Y$_2$Si$_2$O$_7$ (space group Pnma, orthorhombic) / r2SCAN meta-GGA / elastic constant (C11) 182 GPa / elastic constant (C12) 76.9 GPa / elastic constant (C13) 70.1 GPa / elastic constant (C22) 214 GPa / elastic constant (C23) 113 GPa / elastic constant (C33) 178 GPa
Gd$_7$Pd$_3$ (space group P6$_3$mc, hexagonal) / r2SCAN meta-GGA / magnetisation 2.32 T / spin polarisation at Fermi level 20 %
SrMg$_2$CrH$_8$ (space group P$\bar{3}$m1, trigonal) / r2SCAN meta-GGA / states at the Fermi level 0.14 per eV per atom
RbCuCdSe$_2$ (space group Cmme, orthorhombic) / r2SCAN+rVV10 / electron density of states mass 0.29 m_e / effective density of conduction states at 300 K 4e+18 per cm³ / distance to the next conduction band 0.48 eV / hole mass 1.3 m_e / hole density of states mass 1.3 m_e / effective density of valence states at 300 K 3.6e+19 per cm³
YPtIn$_5$ (space group P4/mmm, tetragonal) / r2SCAN meta-GGA / formation energy -0.55 eV/atom
ordered Mg$_{0.5}$Hg$_{0.5}$S (space group P3m1, trigonal) / r2SCAN shifted to the HSE06 gap / refractive index at long wavelengths 2.34 / electronic permittivity 5.49 / refractive index at 589 nm 2.58 / birefringence at long wavelengths 0.013 / birefringence at 589 nm 0.002 / onset of direct absorption at 1 per μm 1.75 eV
La$_2$CoGa$_7$ (space group P$\bar{4}$m2, tetragonal) / r2SCAN meta-GGA / formation energy -0.54 eV/atom
AgMnIn2Se4 (space group Fmm2) / r2SCAN+rVV10 / elastic constant (C11) 57.5 GPa / elastic constant (C12) 37.9 GPa / elastic constant (C13) 30.8 GPa / elastic constant (C22) 103 GPa / elastic constant (C23) 54.1 GPa / elastic constant (C33) 41.0 GPa
CaAuP (space group P6$_3$/mmc, hexagonal) / r2SCAN meta-GGA / absorption of a small sphere in water (400 to 700 nm) 12 μm²/μm³ / absorption of a small sphere in water (700 to 1350 nm) 2.5 μm²/μm³
ordered Ba$_{0.5}$Sr$_{0.5}$RhGe (space group P4mm) / r2SCAN+rVV10 / absorption of a small sphere in water (400 to 700 nm) 21 μm²/μm³ / absorption of a small sphere in water (700 to 1350 nm) 7.6 μm²/μm³
C$_{16}$H$_{13}$ClN$_2$S (space group P$\bar{1}$, triclinic) / r2SCAN+rVV10 / hole mass (at 19° from the normal to the ac plane) 4.9 m_e / hole mass (at 17° from a) 6.4 m_e / hole mass (at 19° from c) 24 m_e
La$_2$RhAu$_3$ (space group Pmm2, orthorhombic) / r2SCAN meta-GGA / electrons per atom (filled shells, Au 5d) 9.6 / band centre from the Fermi level (filled shells, Au 5d) -4.79 eV
GaZr$_2$Te$_4$ (space group C2/m, monoclinic) / r2SCAN+rVV10 / calculated band gap with spin-orbit coupling 0.00 eV
CsHg$_2$MnCl$_8$ (space group P$\bar{1}$, triclinic) / r2SCAN+U+rVV10 / formation energy -1.18 eV/atom
ordered SnSe$_{0.5}$S$_{0.5}$ (space group Pmn2$_1$, orthorhombic) / r2SCAN+rVV10 shifted to the HSE06 gap / refractive index at 589 nm (along a) 5.10 / refractive index at 589 nm (along b) 5.52 / refractive index at 589 nm (along c) 4.40
V$_5$Ru$_2$Ir (space group I4/mmm, tetragonal) / r2SCAN meta-GGA / unscreened plasma energy of free electrons 4.65 eV / least unscreened plasma energy over polarisations 4.21 eV / lowest plasmon 10.82 eV / sunlight absorbed by an opaque piece 36 % / daylight through a 10 nm film 11 % / width of hyperbolic range 0.00 eV
BaZnOS (space group P3m1, trigonal) / r2SCAN meta-GGA / elastic constant (C11) 101 GPa / elastic constant (C12) 47.5 GPa / elastic constant (C13) 44.9 GPa / elastic constant (C33) 90.0 GPa / elastic constant (C44) 28.8 GPa / elastic constant (C14) -14.3 GPa
NbHfBi$_{3}$O$_{9}$ (space group P2$_{1}$, no. 4) / r2SCAN meta-GGA / energy above hull 2 meV/atom / cohesive energy 5.49 eV/atom / density 8.73 g/cm³ / formation energy with spin-orbit coupling -2.160 eV/atom
Y$_2$Ni$_7$Al$_{12}$ (space group P$\bar{6}$, hexagonal) / r2SCAN meta-GGA / bulk modulus 127 GPa
YbMg$_2$Bi$_2$ (space group P$\bar{3}$m1, trigonal) / r2SCAN+rVV10 / electrons per atom (filled shells, Yb 5d) 1.6 / electrons per atom (filled shells, Yb 4f) 13.9 / band centre from the Fermi level (filled shells, Yb 4f) -0.27 eV / electrons per atom (filled shells, Bi 6s) 1.7 / band centre from the Fermi level (filled shells, Bi 6s) -11.73 eV / electrons per atom (filled shells, Bi 6p) 4.5
Y$_4$SnTe$_2$S (space group Imma, orthorhombic) / r2SCAN+rVV10 / electrons per atom (filled shells, Te 5s) 1.6 / band centre from the Fermi level (filled shells, Te 5s) -12.55 eV / electrons per atom (filled shells, Te 5p) 4.5 / band centre from the Fermi level (filled shells, Te 5p) -4.19 eV / electrons per atom (filled shells, S 3p) 4.7 / band centre from the Fermi level (filled shells, S 3p) -5.25 eV
CaIr$_2$Sb$_2$ (space group P4/nmm, tetragonal) / r2SCAN meta-GGA / field gradient Vzz (Ca) 0.75 ×10²¹ V/m² / field gradient's asymmetry (Ca) 0.00 / quadrupole coupling size (Ca) 0.740 MHz / highest NQR line (Ca) 0.159 MHz
CeNF (space group P4/nmm, tetragonal) / r2SCAN meta-GGA / formation energy -2.84 eV/atom
KCuSeBr6 (space group C2) / r2SCAN+rVV10 / band centre from the valence band top (filled shells, Br 4p) -2.46 eV